DFT results

Task: estimate the DFT-PBEsol result for BaYBS4 (C2/m, monoclinic).
Answer: enthalpy of formation -1.6 eV/atom